Simulation summary

Crystal & Symmetry & System & Functional & Remark & Result \\
\hline
gallium(III) nitride & - & Sn-Mg pair ($\mathrm{Sn_{Ga}}$–$\mathrm{Mg_{Ga}}$), charge 0, atom: Mg with 4 N at 2.01 to 2.06 Å, part of the defect & PBEsol ΔSCF on r2SCAN geometries & such values missed their lab check, which had only other elements; the frozen core may make Mg's shifts 10 to 20% too large & Mg 2p core-level binding energy shift relative to substitutional Mg on the Ga site in charge state -1 0.43 eV \\
monoclinic HfO2 & P21/c & Mg on Hf's site next to interstitial Cu, charge +1, atom: Mg with 7 O at 2.02 to 2.58 Å and 1 Cu at 2.51 Å, part of the defect & PBEsol ΔSCF on r2SCAN geometries & such values missed their lab check, which had only other elements; the frozen core may make Mg's shifts 10 to 20% too large & Mg 2p core-level binding energy shift relative to substitutional Mg on the Hf site in charge state -2 0.55 eV \\
gallium(III) phosphide & - & N-Mg pair ($\mathrm{N_{P}}$–$\mathrm{Mg_{Ga}}$), charge -1, atom: Mg with 1 N at 2.11 Å and 3 P at 2.52 Å, part of the defect & r2SCAN ΔSCF & such values missed their lab check, which had only other elements; one k-point can split like atoms by about 0.3 eV; the frozen core may make Mg's shifts 10 to 20% too large & Mg 2p core-level binding energy shift relative to substitutional Mg on the Ga site in charge state -1 0.56 eV; initial-state Mg 2p binding-energy shift with respect to the Mg_Ga defect with charge -1 0.40 eV; core-hole screening contribution to the Mg 2p binding-energy shift with respect to substitutional Mg_Ga with charge -1 0.16 eV \\
β-Ga2O3 & C2/m & In on Ga's site next to Mg on Ga's site, charge -1, on the Ga site with 6 O at 1.94 to 2.07 Å, atom: Mg with 6 O at 1.98 to 2.15 Å, part of the defect & PBEsol ΔSCF on r2SCAN geometries & such values missed their lab check, which had only other elements; the frozen core may make Mg's shifts 10 to 20% too large & Mg 2p core-level binding energy shift relative to substitutional Mg on the Ga site in charge state -1 0.01 eV \\
HZO & Pc & Y-Mg pair ($\mathrm{Y_{Hf}}$–$\mathrm{Mg_{Hf}}$), polar orthorhombic phase, Hf and Zr in alternate (001) planes, charge -1, atom: Mg with 7 O at 1.98 to 2.38 Å, part of the defect & HSE06 ΔSCF on r2SCAN geometries & such values missed their lab check, which had only other elements; the frozen core may make Mg's shifts 10 to 20% too large & Mg 2p core-level binding energy shift relative to substitutional Mg on the Hf site in charge state -2 0.09 eV \\
alpha-quartz silicon dioxide & - & Mg-B pair ($\mathrm{Mg_{Si}}$–$\mathrm{B_{Si}}$), charge -1, atom: Mg with 4 O at 1.83 to 2.03 Å, part of the defect & PBEsol ΔSCF on r2SCAN geometries & such values missed their lab check, which had only other elements; the frozen core may make Mg's shifts 10 to 20% too large & Mg 2p core-level binding energy shift relative to substitutional Mg on the Si site in charge state -2 2.65 eV \\
indium(III) phosphide & - & S-Mg pair ($\mathrm{S_{P}}$–$\mathrm{Mg_{In}}$), charge 0, atom: Mg with 3 P at 2.50 Å and 1 S at 2.53 Å, part of the defect & HSE06 ΔSCF on r2SCAN geometries & such values missed their lab check, which had only other elements; one k-point can split like atoms by about 0.3 eV; the frozen core may make Mg's shifts 10 to 20% too large & Mg 2p core-level binding energy shift relative to substitutional Mg on the In site in charge state -1 0.71 eV \\
Cu2O & Pn-3m & Mg on Cu's site next to a vacancy of Cu, charge 0, atom: Mg with 4 O at 1.99 to 2.00 Å, part of the defect & PBEsol ΔSCF on r2SCAN geometries & such values missed their lab check, which had only other elements; the frozen core may make Mg's shifts 10 to 20% too large & Mg 2p core-level binding energy shift relative to substitutional Mg on the Cu site in charge state +1 -0.80 eV \\
magnesia & - & Rh atom occupying a Mg lattice site ($\mathrm{Rh_{Mg}}$), charge +1, atom: Mg with 6 O at 2.07 to 2.15 Å, 4.2 Å from the defect & HSE06 ΔSCF on r2SCAN geometries & such values missed their lab check, which had only other elements; the frozen core may make Mg's shifts 10 to 20% too large & ΔBE(Mg 2p) vs. defect-free bulk 0.41 eV \\
gallium(III) arsenide & - & Te-Mg pair ($\mathrm{Te_{As}}$–$\mathrm{Mg_{Ga}}$), charge 0, atom: Mg with 3 As at 2.51 Å and 1 Te at 2.75 Å, part of the defect & PBEsol ΔSCF on r2SCAN geometries & such values missed their lab check, which had only other elements; one k-point can split like atoms by about 0.3 eV; the frozen core may make Mg's shifts 10 to 20% too large & Mg 2p core-level binding energy shift relative to substitutional Mg on the Ga site in charge state -1 0.44 eV \\